Simulation summary

In3S (R-3m), on the lattice of In3Se by r2SCAN (remark: doubtful) -> Drude plasma energy (in the basal plane) 5.133 eV
monoclinic Ba2V3O9 (P21), biaxially strained by +0.5% in the (001) plane by PBEsol -> largest spin moment on one atom 0.713 μB, energy relative to the unstrained cell 0.274 meV/atom, mean in-plane stress, positive in tension 0.582 GPa
orthorhombic Ca3NbN3 (Cmcm) by PBEsol -> bulk modulus 85 GPa
cubic MoNi2 (Fd-3m) by HSE06 (remark: doubtful: a missing or small moment may come from starting with too little spin, or none) -> lowest optical phonon at the zone centre (negative if imaginary) 145.8 cm⁻¹
rhombohedral B2Ga2Al3P7 (R3m) by GFN1-xTB (tight binding) -> bulk modulus 87 GPa
cubic ordered Hf0.5Zr0.5Mn2 (F-43m), under uniaxial strain of +0.5% in the [110] direction by HSE06 -> net moment 1.83 μB per atom
HfAuMg2 (F-43m) by HSE06 -> Poisson's ratio (Hill average) 0.306, longitudinal speed of sound in a polycrystal 3.982 km/s, transverse speed of sound in a polycrystal 2.107 km/s, elastic Debye temperature 261.9 K
rhombohedral ordered Mg0.4Cd0.6S0.6Te0.4 (R3m), under uniaxial strain of +1.6% in the [11-20] direction by HSE06 (remark: without LO-TO splitting) -> top optical phonon 368 cm⁻¹
tetragonal MgTi2Pd3 (P4/mmm) by r2SCAN -> density of states within about 0.2 eV of the Fermi level 1.016 states/eV per atom, Drude plasma energy (mean over directions) 4.976 eV, Drude plasma energy (in the basal plane) 4.741 eV, Drude plasma energy (along c) 5.415 eV, resistivity times mean free path, ρλ (mean over directions) 8.542 10⁻¹⁶ Ω m², resistivity times mean free path, ρλ (in the basal plane) 8.459 10⁻¹⁶ Ω m²
Ti4MoPd (P4/mmm) by PBEsol -> density of states within about 0.2 eV of the Fermi level 1.235 states/eV per atom, Drude plasma energy (mean over directions) 4.132 eV, Drude plasma energy (in the basal plane) 4.649 eV, Drude plasma energy (along c) 2.827 eV, resistivity times mean free path, ρλ (mean over directions) 9.175 10⁻¹⁶ Ω m², resistivity times mean free path, ρλ (in the basal plane) 7.261 10⁻¹⁶ Ω m²
graphite (carbon) (P63/mmc), under uniaxial strain of -1% in the [1-100] direction by rVV10 -> lowest optical phonon at the zone centre (negative if imaginary) 54.39 cm⁻¹
Ni2Ge (P63/mmc), +1% biaxial strain in the (0001) plane by MS-PBEl -> volume 11.6 Å³ per atom